| Formula | Symmetry | Theory | ΔE(f → empty bands) in the Hubbard-I limit [eV] |
|---|---|---|---|
| Gd1 S3 Si1 | P2_1/c, No. 14 | PBEsol | 9.5 |